Simulation summary

When tetragonal Cs2PoCl2Br4 (I4/mmm, tetragonal) is calculated with DFT-r2SCAN, the computed maximum gap around the Fermi energy is 3.001 eV and the computed electronic gap between occupied and empty levels is 3.001 eV.
When Cu incorporated on the Mg sublattice (site 2 of 2) in monoclinic MgHgS2 (Cm, monoclinic) (1 of 8 replaced) is calculated with DFT (LDA) (remark: doubtful: the moment doesn't fit the electron count, so bands are partly filled on this k-mesh), the net spin magnetization integrated over the cell is 0.850 μ_B and the largest local spin magnetic moment μ_spin is 0.255 μ_B.
We ran PET-OMat-S (machine-learned potential) on Co5Ir7 (Cmmm) and found that its formation energy from the elements is 0.0 eV atom⁻¹.
When tetragonal Mg8In (I4/mmm, tetragonal) is calculated with DFT-HSE06, the DOS within ~0.4 eV of EF is 0.342 states/eV per atom.
When the (0001) surface of Ba3CrN3 (P63/m) (10.8 Å film) is calculated with SevenNet-0 (machine-learned potential), the surface energy γ is 0.2 J/m2.
When neutral interstitial Te in tetragonal Cd2SeTe (P-4m2, tetragonal) (32-atom simulation cell) is calculated with HSE06@PBE, the computed maximum gap around the Fermi energy is 1.055 eV and the computed electronic gap between occupied and empty levels is 1.055 eV.
We ran MS-B86bl on orthorhombic LaYNi2Ge4 (Amm2, orthorhombic) and found that its DOS within ~0.2 eV of EF is 0.432 states/eV per atom.
We ran DFT-PBEsol on a neutral Cd vacancy (site 2 of 2) in Mg2Cd2ZnTe5 (Cm) (40-atom cell, from the pure elements) and found that its energy of formation is 2.5 eV.
When orthorhombic Na2PtSe2 (Cmc2_1, orthorhombic) is calculated with TASK, the computed bandgap is 1.6 eV.
We ran DFT-r2SCAN on neutral antisite Sb on the Ni sublattice (12-fold site) in tetragonal MnNi5Sb (P4/mmm, tetragonal) (28-atom cell, chemical potentials of the pure elements) and found that its energy of formation is 0.8 eV.
When orthorhombic V2AlFe5 (C222, orthorhombic) is calculated with MACE-MPA-0 (machine-learned potential), the cell volume per atom is 12 Å^3/atom.
When Hf incorporated on the Sc sublattice in cubic ScTaAl4 (F-43m, cubic) (1 of 4 replaced) is calculated with DFT-r2SCAN, the substitution energy E_sub is 0.1 eV.
We ran DFT-PBEsol on the (110) face of tetragonal Nb2Au3 (I4/mmm, tetragonal) (8.1 Å thin film) and found that its mean nearest-neighbour (NN) spacing is 2.799 Å, its slab thickness between the outermost nuclei is 6.162 Å and its smallest interatomic separation is 2.770 Å.
When the (010) surface of FePt3Ni4 (Immm) (9.4 Å film) is calculated with DFT-PBEsol (remark: doubtful), the degree of spin polarisation around EF is -47.50 %.
When Te substituting for As (7-fold site) in CaAs2 (Pnma) (1 in 16) is calculated with DFT-r2SCAN, the substitution energy E_sub is 0.5 eV.
We ran DFT-HSE06 on the (11-20) face of trigonal BaLaPd2P2 (P-3m1, trigonal) (6.3 Å thin film) (remark: doubtful: it includes the strain energy of another functional's geometry) and found that its surface energy γ is 1.1 J/m2.
When the (010) surface of AgHgSI (P212121) (7.6 Å film) is calculated with DFT (LDA), the electron affinity is 4.3 eV.
We ran MEAM (force field) on tetragonal CrNi4 (I4/m, tetragonal) and found that its C44 is 117.4 GPa, its ν (Hill average) is 0.314, its vL (polycrystal) is 5.837 km s⁻¹, its aggregate shear-wave velocity VS is 3.041 km s⁻¹ and its Debye temperature derived from elastic moduli is 454.4 K.
When trigonal Ga5Al3Se4S4 (P3m1, trigonal) is calculated with GW (G₀W₀@r2SCAN), the computed maximum gap around the Fermi energy is 1.927 eV and the computed electronic gap between occupied and empty levels is 1.927 eV.
We ran DFT-r2SCAN on orthorhombic La2Zn4GaAl3 (C222, orthorhombic) and found that its unit cell dimension a is 6.085 Å, its cell parameter along the b axis is 6.120 Å and its c-axis length is 10.64 Å.
When the (100) face of monoclinic Ag2Zn3Ga2 (C2/m, monoclinic) (17.3 Å thin film) is calculated with DFT-r2SCAN, the vacuum work function is 4.3 eV.
We ran DFT-HSE06 on the (100) face of tetragonal Au4Cu4In (I4/m, tetragonal) (12.1 Å thin film) and found that its vacuum work function is 4.7 eV.
When rhombohedral PtTe (R-3m, rhombohedral) is calculated with rVV10, the DOS within ~0.4 eV of EF is 0.508 states/eV per atom.
We ran PBEsol+SOC on the (10-10) face of hexagonal GdNiAl (P-62m, hexagonal) (5.9 Å thin film) and found that its DOS within ~0.2 eV of EF is 1.066 states/eV per atom, its largest local spin magnetic moment μ_spin is 6.773 μ_B and its maximum on-site orbital magnetic moment (absolute value) is 0.104 μ_B.